compound, space group, case, functional, result
ZnGa2GeAs4, "P-42c, No. 112", -, "a learned potential, on slabs that it relaxed and DFT didn't", "mean surface energy γ of the equilibrium morphology (slabs relaxed by ML force field, not by DFT) 0.92 J/m²; fractional contribution of the dominant facet family to the Wulff surface area, using MLFF-relaxed rather than DFT-relaxed slabs 51 %; equilibrium morphology flatness from MLFF-optimised slabs without DFT re-optimisation 1; equilibrium morphology elongation (slabs optimised with an ML potential, not with DFT) 1.11; sphericity of the equilibrium crystal shape from slabs relaxed with a machine-learning potential rather than DFT 0.95"
magnesium nitrate, "Pa-3, No. 205", -, "a learned potential, on slabs that it relaxed and DFT didn't", "mean surface energy γ of the equilibrium morphology (slabs relaxed by ML force field, not by DFT) 0.35 J/m²; fractional contribution of the dominant facet family to the Wulff surface area, using MLFF-relaxed rather than DFT-relaxed slabs 87 %; equilibrium morphology flatness from MLFF-optimised slabs without DFT re-optimisation 1; equilibrium morphology elongation (slabs optimised with an ML potential, not with DFT) 1; sphericity of the equilibrium crystal shape from slabs relaxed with a machine-learning potential rather than DFT 0.89"
Ta3Ru, Fm-3m, -, "a learned potential, on slabs that it relaxed and DFT didn't", "mean surface energy γ of the equilibrium morphology (slabs relaxed by ML force field, not by DFT) 3.19 J/m²; fractional contribution of the dominant facet family to the Wulff surface area, using MLFF-relaxed rather than DFT-relaxed slabs 63 %; equilibrium morphology flatness from MLFF-optimised slabs without DFT re-optimisation 1; equilibrium morphology elongation (slabs optimised with an ML potential, not with DFT) 1; sphericity of the equilibrium crystal shape from slabs relaxed with a machine-learning potential rather than DFT 0.96"
cesium gallium arsenide Cs3Ga13As10, "P42/mmc, No. 131", -, "a learned potential, on slabs that it relaxed and DFT didn't", "mean surface energy γ of the equilibrium morphology (slabs relaxed by ML force field, not by DFT) 0.65 J/m²; fractional contribution of the dominant facet family to the Wulff surface area, using MLFF-relaxed rather than DFT-relaxed slabs 26 %; equilibrium morphology flatness from MLFF-optimised slabs without DFT re-optimisation 1; equilibrium morphology elongation (slabs optimised with an ML potential, not with DFT) 1.02; sphericity of the equilibrium crystal shape from slabs relaxed with a machine-learning potential rather than DFT 0.96"
ordered MgTe0.75Se0.25, "R32, No. 155", -, "a learned potential, on slabs that it relaxed and DFT didn't", "mean surface energy γ of the equilibrium morphology (slabs relaxed by ML force field, not by DFT) 0.30 J/m²; fractional contribution of the dominant facet family to the Wulff surface area, using MLFF-relaxed rather than DFT-relaxed slabs 33 %; equilibrium morphology flatness from MLFF-optimised slabs without DFT re-optimisation 1.06; equilibrium morphology elongation (slabs optimised with an ML potential, not with DFT) 1; sphericity of the equilibrium crystal shape from slabs relaxed with a machine-learning potential rather than DFT 0.93"
CsGd2AlTa2O10, P21/c, -, "a learned potential, on slabs that it relaxed and DFT didn't", "mean surface energy γ of the equilibrium morphology (slabs relaxed by ML force field, not by DFT) 0.70 J/m²; fractional contribution of the dominant facet family to the Wulff surface area, using MLFF-relaxed rather than DFT-relaxed slabs 65 %; equilibrium morphology flatness from MLFF-optimised slabs without DFT re-optimisation 3.48; equilibrium morphology elongation (slabs optimised with an ML potential, not with DFT) 1.02; sphericity of the equilibrium crystal shape from slabs relaxed with a machine-learning potential rather than DFT 0.70"
trirutile Cr2WO6, -, -, "a learned potential, on slabs that it relaxed and DFT didn't", "mean surface energy γ of the equilibrium morphology (slabs relaxed by ML force field, not by DFT) 1.66 J/m²; fractional contribution of the dominant facet family to the Wulff surface area, using MLFF-relaxed rather than DFT-relaxed slabs 36 %; equilibrium morphology flatness from MLFF-optimised slabs without DFT re-optimisation 1; equilibrium morphology elongation (slabs optimised with an ML potential, not with DFT) 1.3; sphericity of the equilibrium crystal shape from slabs relaxed with a machine-learning potential rather than DFT 0.94"
α-quartz silica, "P3221, No. 154", face: (0 0 1), "a learned potential, on slabs that it relaxed and DFT didn't", "mean surface energy γ of the equilibrium morphology (slabs relaxed by ML force field, not by DFT) 1.34 J/m²; fractional contribution of the dominant facet family to the Wulff surface area, using MLFF-relaxed rather than DFT-relaxed slabs 100 %; equilibrium morphology flatness from MLFF-optimised slabs without DFT re-optimisation 1.11; equilibrium morphology elongation (slabs optimised with an ML potential, not with DFT) 1; sphericity of the equilibrium crystal shape from slabs relaxed with a machine-learning potential rather than DFT 0.80; relative area of the {001} form in the equilibrium morphology (slabs optimised with a machine-learning force field, not by DFT) 0.00 %"
Y2C electride, R-3m, -, "a learned potential, on slabs that it relaxed and DFT didn't", "mean surface energy γ of the equilibrium morphology (slabs relaxed by ML force field, not by DFT) 1.12 J/m²; fractional contribution of the dominant facet family to the Wulff surface area, using MLFF-relaxed rather than DFT-relaxed slabs 69 %; equilibrium morphology flatness from MLFF-optimised slabs without DFT re-optimisation 1.33; equilibrium morphology elongation (slabs optimised with an ML potential, not with DFT) 1; sphericity of the equilibrium crystal shape from slabs relaxed with a machine-learning potential rather than DFT 0.87"
hematite (iron(III) oxide), -, -, "a learned potential, on slabs that it relaxed and DFT didn't", "mean surface energy γ of the equilibrium morphology (slabs relaxed by ML force field, not by DFT) 1.64 J/m²; fractional contribution of the dominant facet family to the Wulff surface area, using MLFF-relaxed rather than DFT-relaxed slabs 34 %; equilibrium morphology flatness from MLFF-optimised slabs without DFT re-optimisation 1; equilibrium morphology elongation (slabs optimised with an ML potential, not with DFT) 1; sphericity of the equilibrium crystal shape from slabs relaxed with a machine-learning potential rather than DFT 0.96"
cesium manganese selenide CsMn2Se3, "Cmcm, No. 63", -, "a learned potential, on slabs that it relaxed and DFT didn't", "mean surface energy γ of the equilibrium morphology (slabs relaxed by ML force field, not by DFT) 0.25 J/m²; fractional contribution of the dominant facet family to the Wulff surface area, using MLFF-relaxed rather than DFT-relaxed slabs 32 %; equilibrium morphology flatness from MLFF-optimised slabs without DFT re-optimisation 1.09; equilibrium morphology elongation (slabs optimised with an ML potential, not with DFT) 2.01; sphericity of the equilibrium crystal shape from slabs relaxed with a machine-learning potential rather than DFT 0.88"
copper(III) fluoride, "Fd-3m, No. 227", -, "a learned potential, on slabs that it relaxed and DFT didn't", "mean surface energy γ of the equilibrium morphology (slabs relaxed by ML force field, not by DFT) 0.60 J/m²; fractional contribution of the dominant facet family to the Wulff surface area, using MLFF-relaxed rather than DFT-relaxed slabs 37 %; equilibrium morphology flatness from MLFF-optimised slabs without DFT re-optimisation 1; equilibrium morphology elongation (slabs optimised with an ML potential, not with DFT) 1; sphericity of the equilibrium crystal shape from slabs relaxed with a machine-learning potential rather than DFT 0.97"
Nd4Si2O7S3, "I41/amd, No. 141", face: (0 0 1), "a learned potential, on slabs that it relaxed and DFT didn't", "mean surface energy γ of the equilibrium morphology (slabs relaxed by ML force field, not by DFT) 1.23 J/m²; fractional contribution of the dominant facet family to the Wulff surface area, using MLFF-relaxed rather than DFT-relaxed slabs 42 %; equilibrium morphology flatness from MLFF-optimised slabs without DFT re-optimisation 1.38; equilibrium morphology elongation (slabs optimised with an ML potential, not with DFT) 1; sphericity of the equilibrium crystal shape from slabs relaxed with a machine-learning potential rather than DFT 0.93; relative area of the {001} form in the equilibrium morphology (slabs optimised with a machine-learning force field, not by DFT) 27 %"
hafnium tantalum tin carbide HfTa3Sn2C3, "P3m1, No. 156", -, "a learned potential, on slabs that it relaxed and DFT didn't", "mean surface energy γ of the equilibrium morphology (slabs relaxed by ML force field, not by DFT) 0.94 J/m²; fractional contribution of the dominant facet family to the Wulff surface area, using MLFF-relaxed rather than DFT-relaxed slabs 63 %; equilibrium morphology flatness from MLFF-optimised slabs without DFT re-optimisation 3.66; equilibrium morphology elongation (slabs optimised with an ML potential, not with DFT) 1; sphericity of the equilibrium crystal shape from slabs relaxed with a machine-learning potential rather than DFT 0.67"
gadolinium scandium tungsten oxide GdScWO6, "P321, No. 150", -, "a learned potential, on slabs that it relaxed and DFT didn't", "mean surface energy γ of the equilibrium morphology (slabs relaxed by ML force field, not by DFT) 1.21 J/m²; fractional contribution of the dominant facet family to the Wulff surface area, using MLFF-relaxed rather than DFT-relaxed slabs 53 %; equilibrium morphology flatness from MLFF-optimised slabs without DFT re-optimisation 1.03; equilibrium morphology elongation (slabs optimised with an ML potential, not with DFT) 1; sphericity of the equilibrium crystal shape from slabs relaxed with a machine-learning potential rather than DFT 0.95"
potassium scandium telluride KSc21Te32, "P2/m, No. 10", -, "a learned potential, on slabs that it relaxed and DFT didn't", "mean surface energy γ of the equilibrium morphology (slabs relaxed by ML force field, not by DFT) 0.26 J/m²; fractional contribution of the dominant facet family to the Wulff surface area, using MLFF-relaxed rather than DFT-relaxed slabs 71 %; equilibrium morphology flatness from MLFF-optimised slabs without DFT re-optimisation 4.73; equilibrium morphology elongation (slabs optimised with an ML potential, not with DFT) 1.09; sphericity of the equilibrium crystal shape from slabs relaxed with a machine-learning potential rather than DFT 0.61"
calcium nitride CaN4, "I41/amd, No. 141", face: (0 0 1), "a learned potential, on slabs that it relaxed and DFT didn't", "mean surface energy γ of the equilibrium morphology (slabs relaxed by ML force field, not by DFT) 0.34 J/m²; fractional contribution of the dominant facet family to the Wulff surface area, using MLFF-relaxed rather than DFT-relaxed slabs 59 %; equilibrium morphology flatness from MLFF-optimised slabs without DFT re-optimisation 1.75; equilibrium morphology elongation (slabs optimised with an ML potential, not with DFT) 1; sphericity of the equilibrium crystal shape from slabs relaxed with a machine-learning potential rather than DFT 0.86; relative area of the {001} form in the equilibrium morphology (slabs optimised with a machine-learning force field, not by DFT) 29 %"
Li2SO4, Fd-3m, -, "a learned potential, on slabs that it relaxed and DFT didn't", "mean surface energy γ of the equilibrium morphology (slabs relaxed by ML force field, not by DFT) 0.14 J/m²; fractional contribution of the dominant facet family to the Wulff surface area, using MLFF-relaxed rather than DFT-relaxed slabs 100 %; equilibrium morphology flatness from MLFF-optimised slabs without DFT re-optimisation 1; equilibrium morphology elongation (slabs optimised with an ML potential, not with DFT) 1; sphericity of the equilibrium crystal shape from slabs relaxed with a machine-learning potential rather than DFT 0.90"
Cs2S3O10, "C2/c, No. 15", -, "a learned potential, on slabs that it relaxed and DFT didn't", "mean surface energy γ of the equilibrium morphology (slabs relaxed by ML force field, not by DFT) 0.15 J/m²; fractional contribution of the dominant facet family to the Wulff surface area, using MLFF-relaxed rather than DFT-relaxed slabs 27 %; equilibrium morphology flatness from MLFF-optimised slabs without DFT re-optimisation 1.02; equilibrium morphology elongation (slabs optimised with an ML potential, not with DFT) 1.02; sphericity of the equilibrium crystal shape from slabs relaxed with a machine-learning potential rather than DFT 0.88"
thallium bismuth molybdenum oxide TlBiMoO5, "C2/m, No. 12", -, "a learned potential, on slabs that it relaxed and DFT didn't", "mean surface energy γ of the equilibrium morphology (slabs relaxed by ML force field, not by DFT) 0.34 J/m²; fractional contribution of the dominant facet family to the Wulff surface area, using MLFF-relaxed rather than DFT-relaxed slabs 43 %; equilibrium morphology flatness from MLFF-optimised slabs without DFT re-optimisation 1.21; equilibrium morphology elongation (slabs optimised with an ML potential, not with DFT) 1.1; sphericity of the equilibrium crystal shape from slabs relaxed with a machine-learning potential rather than DFT 0.92"
Li5Al3Se6I2, I-43m, -, "a learned potential, on slabs that it relaxed and DFT didn't", "mean surface energy γ of the equilibrium morphology (slabs relaxed by ML force field, not by DFT) 0.59 J/m²; fractional contribution of the dominant facet family to the Wulff surface area, using MLFF-relaxed rather than DFT-relaxed slabs 43 %; equilibrium morphology flatness from MLFF-optimised slabs without DFT re-optimisation 1; equilibrium morphology elongation (slabs optimised with an ML potential, not with DFT) 1; sphericity of the equilibrium crystal shape from slabs relaxed with a machine-learning potential rather than DFT 0.97"
calcium bismuth tungsten oxide Ca4Bi4WO13, "P4/m, No. 83", -, "a learned potential, on slabs that it relaxed and DFT didn't", "mean surface energy γ of the equilibrium morphology (slabs relaxed by ML force field, not by DFT) 0.29 J/m²; fractional contribution of the dominant facet family to the Wulff surface area, using MLFF-relaxed rather than DFT-relaxed slabs 69 %; equilibrium morphology flatness from MLFF-optimised slabs without DFT re-optimisation 1; equilibrium morphology elongation (slabs optimised with an ML potential, not with DFT) 1.64; sphericity of the equilibrium crystal shape from slabs relaxed with a machine-learning potential rather than DFT 0.85"
TlVSiO5, P3121, -, "a learned potential, on slabs that it relaxed and DFT didn't", "mean surface energy γ of the equilibrium morphology (slabs relaxed by ML force field, not by DFT) 0.35 J/m²; fractional contribution of the dominant facet family to the Wulff surface area, using MLFF-relaxed rather than DFT-relaxed slabs 87 %; equilibrium morphology flatness from MLFF-optimised slabs without DFT re-optimisation 1; equilibrium morphology elongation (slabs optimised with an ML potential, not with DFT) 4.04; sphericity of the equilibrium crystal shape from slabs relaxed with a machine-learning potential rather than DFT 0.73"
cesium cobalt germanide CsCo6Ge8, "P6/mmm, No. 191", -, "a learned potential, on slabs that it relaxed and DFT didn't", "mean surface energy γ of the equilibrium morphology (slabs relaxed by ML force field, not by DFT) 0.77 J/m²; fractional contribution of the dominant facet family to the Wulff surface area, using MLFF-relaxed rather than DFT-relaxed slabs 56 %; equilibrium morphology flatness from MLFF-optimised slabs without DFT re-optimisation 2.72; equilibrium morphology elongation (slabs optimised with an ML potential, not with DFT) 1; sphericity of the equilibrium crystal shape from slabs relaxed with a machine-learning potential rather than DFT 0.79"
NaLi11Cu5AgSn6, P3m1, -, "a learned potential, on slabs that it relaxed and DFT didn't", "mean surface energy γ of the equilibrium morphology (slabs relaxed by ML force field, not by DFT) 0.67 J/m²; fractional contribution of the dominant facet family to the Wulff surface area, using MLFF-relaxed rather than DFT-relaxed slabs 49 %; equilibrium morphology flatness from MLFF-optimised slabs without DFT re-optimisation 1.56; equilibrium morphology elongation (slabs optimised with an ML potential, not with DFT) 1; sphericity of the equilibrium crystal shape from slabs relaxed with a machine-learning potential rather than DFT 0.84"
intermetallic LaRh, "P63/mmc, No. 194", -, "a learned potential, on slabs that it relaxed and DFT didn't", "mean surface energy γ of the equilibrium morphology (slabs relaxed by ML force field, not by DFT) 1.34 J/m²; fractional contribution of the dominant facet family to the Wulff surface area, using MLFF-relaxed rather than DFT-relaxed slabs 31 %; equilibrium morphology flatness from MLFF-optimised slabs without DFT re-optimisation 1; equilibrium morphology elongation (slabs optimised with an ML potential, not with DFT) 1.11; sphericity of the equilibrium crystal shape from slabs relaxed with a machine-learning potential rather than DFT 0.97"
α-PbO2, Pbcn, -, "a learned potential, on slabs that it relaxed and DFT didn't", "mean surface energy γ of the equilibrium morphology (slabs relaxed by ML force field, not by DFT) 0.99 J/m²; fractional contribution of the dominant facet family to the Wulff surface area, using MLFF-relaxed rather than DFT-relaxed slabs 42 %; equilibrium morphology flatness from MLFF-optimised slabs without DFT re-optimisation 1.28; equilibrium morphology elongation (slabs optimised with an ML potential, not with DFT) 1.07; sphericity of the equilibrium crystal shape from slabs relaxed with a machine-learning potential rather than DFT 0.92"
ZnFe2O4, P21/m, -, "a learned potential, on slabs that it relaxed and DFT didn't", "mean surface energy γ of the equilibrium morphology (slabs relaxed by ML force field, not by DFT) 0.94 J/m²; fractional contribution of the dominant facet family to the Wulff surface area, using MLFF-relaxed rather than DFT-relaxed slabs 29 %; equilibrium morphology flatness from MLFF-optimised slabs without DFT re-optimisation 1.43; equilibrium morphology elongation (slabs optimised with an ML potential, not with DFT) 1.33; sphericity of the equilibrium crystal shape from slabs relaxed with a machine-learning potential rather than DFT 0.87"
La, Fm-3m, -, "a learned potential, on slabs that it relaxed and DFT didn't", "mean surface energy γ of the equilibrium morphology (slabs relaxed by ML force field, not by DFT) 0.86 J/m²; fractional contribution of the dominant facet family to the Wulff surface area, using MLFF-relaxed rather than DFT-relaxed slabs 49 %; equilibrium morphology flatness from MLFF-optimised slabs without DFT re-optimisation 1; equilibrium morphology elongation (slabs optimised with an ML potential, not with DFT) 1; sphericity of the equilibrium crystal shape from slabs relaxed with a machine-learning potential rather than DFT 0.94"
CaSb2O4, "P42/mbc, No. 135", -, "a learned potential, on slabs that it relaxed and DFT didn't", "mean surface energy γ of the equilibrium morphology (slabs relaxed by ML force field, not by DFT) 0.51 J/m²; fractional contribution of the dominant facet family to the Wulff surface area, using MLFF-relaxed rather than DFT-relaxed slabs 56 %; equilibrium morphology flatness from MLFF-optimised slabs without DFT re-optimisation 1; equilibrium morphology elongation (slabs optimised with an ML potential, not with DFT) 1.45; sphericity of the equilibrium crystal shape from slabs relaxed with a machine-learning potential rather than DFT 0.89"